Formula, Symmetry, System, Theory, Remark, DOS within ~0.2 eV of EF [states/eV per atom]
L12 LiAl3, -, "(111) surface, 11.6 Å thick film", r²SCAN, doubtful, 0.371
B2 CoAl, Pm-3m, "(110) surface, 8.0 Å film", PBEsol, -, 0.715